First-principles data

## (11-20) MgCdZnTe3 surface (P3m1, trigonal), film thickness 4.5 Å
PBE results
mean distance to the nearest neighbour: 2.681 Å
distance between the film's outermost nuclei: 2.927 Å
shortest distance between two atoms: 2.599 Å

## (101) Zr2Al surface (I4/mcm, tetragonal), film thickness 12.7 Å
PBE results
mean distance to the nearest neighbour: 2.824 Å
distance between the film's outermost nuclei: 10.99 Å
shortest distance between two atoms: 2.686 Å

## (100) ordered Cd0.8Zn0.2Te surface (Imm2, orthorhombic), film thickness 9.2 Å
PBE results
mean distance to the nearest neighbour: 2.741 Å
distance between the film's outermost nuclei: 7.526 Å
shortest distance between two atoms: 2.618 Å

## (100) CaPd2Ge2 surface (I4/mmm, tetragonal), film thickness 4.3 Å
r2SCAN results
mean distance to the nearest neighbour: 2.546 Å
distance between the film's outermost nuclei: 2.606 Å
shortest distance between two atoms: 2.463 Å

## (10-10) wurtzite beryllium oxide surface (P63mc, hexagonal), film thickness 4.7 Å
PBEsol results
mean distance to the nearest neighbour: 1.517 Å
distance between the film's outermost nuclei: 3.458 Å
shortest distance between two atoms: 1.513 Å

## (110) CoPd2Ni surface (Pmm2, orthorhombic), film thickness 4.3 Å
PBEsol results
mean distance to the nearest neighbour: 2.439 Å
distance between the film's outermost nuclei: 2.227 Å
shortest distance between two atoms: 2.350 Å

## (100) In3PAsSb surface (Imm2, orthorhombic), film thickness 4.4 Å
PBE results
mean distance to the nearest neighbour: 2.610 Å
distance between the film's outermost nuclei: 4.269 Å
shortest distance between two atoms: 2.508 Å

## (11-20) In3P2As surface (P3m1, trigonal), film thickness 4.2 Å
r2SCAN results
mean distance to the nearest neighbour: 2.508 Å
distance between the film's outermost nuclei: 2.812 Å
shortest distance between two atoms: 2.485 Å

## (100) Ni2InSb surface (Pmn21, orthorhombic), film thickness 5.8 Å
PBEsol results
mean distance to the nearest neighbour: 2.528 Å
distance between the film's outermost nuclei: 4.264 Å
shortest distance between two atoms: 2.479 Å

## (100) ordered Hf0.5Ti0.5O2 surface (P-421m, tetragonal), film thickness 9.3 Å
LDA results
mean distance to the nearest neighbour: 1.872 Å
distance between the film's outermost nuclei: 8.975 Å
shortest distance between two atoms: 1.795 Å

## Co2AgCu (Cm), (010) surface, 6.5 Å film
PBEsol results
mean distance to the nearest neighbour: 2.395 Å
distance between the film's outermost nuclei: 5.498 Å
shortest distance between two atoms: 2.272 Å

## Sc3In2AlN6 (C2/m), (100) surface, 4.8 Å film
PBEsol results
mean distance to the nearest neighbour: 2.121 Å
distance between the film's outermost nuclei: 3.222 Å
shortest distance between two atoms: 2.058 Å

## tin disulfide (SnS2) (I-42d, tetragonal), (110) face, film thickness 13.6 Å
r2SCAN results
mean distance to the nearest neighbour: 2.368 Å
distance between the film's outermost nuclei: 14.07 Å
shortest distance between two atoms: 2.208 Å

## Ba3CaBi4S8F4, sheet
PBE results
mean distance to the nearest neighbour: 2.562 Å
height between the outermost atoms: 11.44 Å
lattice constant a: 5.817 Å
mean distance from Ca to its 4 nearest neighbours: 2.335 Å
mean distance from Ba to its 4 nearest neighbours: 2.656 Å

## manganese phosphide (MnP), (001)-cut slab, approx. thickness 9 Å, Sb instead of the outermost P
PBE results
mean distance to the nearest neighbour: 2.348 Å
height between the outermost atoms: 9.249 Å
distance from a replaced site to the nearest atom of the rest of the film: 2.734 Å

## WMoO6 (Pmn21), sheet, 1 layer
rVV10 results
mean distance to the nearest neighbour: 1.791 Å
height between the outermost atoms: 6.443 Å
lattice constant a: 3.732 Å
lattice constant b: 3.856 Å

## NaBiAsBr (R3m, rhombohedral), 2D slab, 3 monolayers
PBE+D3(BJ) results
mean distance to the nearest neighbour: 2.777 Å
height between the outermost atoms: 20.07 Å
mean spacing of the layers: 7.598 Å

## VMoN2 (P-6m2), (11-20) surface, 8.5 Å film
PBE results
mean distance to the nearest neighbour: 2.042 Å
distance between the film's outermost nuclei: 6.872 Å
shortest distance between two atoms: 1.937 Å

## InAlPAs (R3m), (11-20) surface, 6.1 Å film
PBEsol results
mean distance to the nearest neighbour: 2.429 Å
distance between the film's outermost nuclei: 4.856 Å
shortest distance between two atoms: 2.329 Å

## (100) Cs5Sr2Sb3 surface (I4/mmm, tetragonal), film thickness 5.9 Å
PBEsol results
mean distance to the nearest neighbour: 3.557 Å
distance between the film's outermost nuclei: 9.475 Å
shortest distance between two atoms: 3.238 Å

## TiTaGe2Si2 (C2), (100) surface, 6.4 Å film
PBEsol results
mean distance to the nearest neighbour: 2.567 Å
distance between the film's outermost nuclei: 4.699 Å
shortest distance between two atoms: 2.500 Å

## (10-10) NbMo2 surface (P-3m1, trigonal), film thickness 7.9 Å
PBEsol results
remark: doubtful: the cells may differ in a second way, such as a distortion that only some of them made, so their differences needn't come from the stated change
mean distance to the nearest neighbour: 2.531 Å
distance between the film's outermost nuclei: 5.944 Å
shortest distance between two atoms: 2.499 Å

## (001) C11b FeAl2 surface, film thickness 12.7 Å
PBEsol results
remark: doubtful
mean distance to the nearest neighbour: 2.458 Å
distance between the film's outermost nuclei: 11.01 Å
shortest distance between two atoms: 2.447 Å

## TaNbMo3 (R3m), (11-20) surface, 4.5 Å film
PBE results
mean distance to the nearest neighbour: 2.575 Å
distance between the film's outermost nuclei: 2.231 Å
shortest distance between two atoms: 2.501 Å